tetragonal Sr3Ti2O6 [I4/mmm] | GGA-PBEsol | DOS near EF (about ±0.4 eV) 0.372 states/eV per atom | G_VRH 68.02 GPa | polycrystalline Young's modulus (Hill) 173.0 GPa | C11 247.2 GPa | C12 111.8 GPa | C13 70.29 GPa
trigonal HfNbTe4 [P-3m1], neutral Nb-site vacancy (V_Nb), 24-site supercell | vdW-DF3-opt2 | DOS near EF (about ±0.4 eV) 0.494 states/eV per atom
ZrNi3Ge2 [P63/mmc] | MS-PBEl | DOS near EF (about ±0.4 eV) 0.612 states/eV per atom
rhombohedral Hf6C5 [R-3m], Zr-on-Hf substitution (Zr_Hf) (site 2 of 3), 1/18 substitution | GGA-PBEsol | DOS near EF (about ±0.4 eV) 0.408 states/eV per atom
HfZrSe2Te2 [P-3m1] | r2SCAN+rVV10 | DOS near EF (about ±0.4 eV) 0.154 states/eV per atom
MgLaSi2 [I41/amd], Gd substituting for La, 1 in 8 | r²SCAN | DOS near EF (about ±0.4 eV) 0.241 states/eV per atom | spin polarization ratio near the Fermi energy -0.93 % | net spin magnetisation per cell 7.061 μ_B | maximum local spin moment 7.137 μ_B
Ta4Rh3 [P6/mmm] | HISS (remark: doubtful: the average over energy may be far from the value at the Fermi level itself, and can even change the other way) | DOS near EF (about ±0.4 eV) 0.537 states/eV per atom
tetragonal Sc3PdNi2 [P4/mmm] | r²SCAN | DOS near EF (about ±0.4 eV) 0.637 states/eV per atom
SrZnSi [P-6m2] | r²SCAN | DOS near EF (about ±0.4 eV) 0.308 states/eV per atom | G_VRH 40.92 GPa | polycrystalline Young's modulus (Hill) 98.33 GPa | C11 132.0 GPa | C12 33.99 GPa | C13 18.56 GPa
orthorhombic Mo3Rh5 [Amm2], W-on-Mo substitution (W_Mo) (site 3 of 3), 1/12 substitution | vdW-DF2 | DOS near EF (about ±0.4 eV) 0.818 states/eV per atom
orthorhombic BaPd5Ga2 [Immm], Au-on-Pd substitution (Au_Pd) (9-fold site), 1/20 substitution | r2SCAN+SOC | DOS near EF (about ±0.4 eV) 0.331 states/eV per atom
orthorhombic LaZn3Ge [Fmm2] | r2SCAN+SOC | DOS near EF (about ±0.4 eV) 0.258 states/eV per atom
nickel aluminum oxide spinel, Ge-on-Al substitution (Ge_Al), 1/16 substitution | GGA-PBEsol | DOS near EF (about ±0.4 eV) 0.436 states/eV per atom | spin polarization ratio near the Fermi energy -99.95 % | net spin magnetisation per cell 15 μ_B | maximum local spin moment 1.495 μ_B
monoclinic ordered Zr1.25Ti0.75O [Cm] | GGA-PBEsol | DOS near EF (about ±0.4 eV) 0.469 states/eV per atom | E_mix (ref. Ti2O and Zr2O, both P-3m1) 54.81 meV atom⁻¹
monoclinic Ti4CuBi2 [C2/c] | GGA-PBEsol | DOS near EF (about ±0.4 eV) 1.238 states/eV per atom
hexagonal Co5Si3 [P63/mcm], neutral Co-site vacancy (V_Co) (8-fold site), 32-site supercell | HSE | DOS near EF (about ±0.4 eV) 0.108 states/eV per atom | spin polarization ratio near the Fermi energy 84.87 % | net spin magnetisation per cell 21 μ_B | maximum local spin moment 1.490 μ_B
Mg2ZrPt9 [P4/mmm], neutral Mg vacancy, 24-atom cell | HSE | DOS near EF (about ±0.4 eV) 0.617 states/eV per atom
monoclinic Sn5Ge6C [Cm] | r2SCAN+D3(BJ)-ATM | DOS near EF (about ±0.4 eV) 0.109 states/eV per atom
orthorhombic VMo2TaS8 [Pmm2], neutral Mo-site vacancy (v_Mo) (site 1 of 2), 24-site supercell | rVV10 | DOS near EF (about ±0.4 eV) 0.539 states/eV per atom | spin polarization ratio near the Fermi energy 4.64 % | net spin magnetisation per cell 0.842 μ_B | maximum local spin moment 0.371 μ_B
tetragonal V8Zn [I4/mmm] | r²SCAN | DOS near EF (about ±0.4 eV) 1.186 states/eV per atom
rock-salt ZrN [Fm-3m], Cr substituting for Zr, 6.25% Cr | GGA-PBEsol | DOS near EF (about ±0.4 eV) 0.360 states/eV per atom | spin polarization ratio near the Fermi energy 10.03 % | maximum local spin moment 2.205 μ_B
tetragonal Sr2Au4InSn3 [P-4m2] | r²SCAN | DOS near EF (about ±0.4 eV) 0.379 states/eV per atom
Ni4AuS8 [F-43m], In substituting for Au, 1 in 4 | HSE | DOS near EF (about ±0.4 eV) 0.408 states/eV per atom
tetragonal LaMnRhGe2 [I-4m2] | optPBE-vdW | DOS near EF (about ±0.4 eV) 0.703 states/eV per atom | maximum local spin moment 2.596 μ_B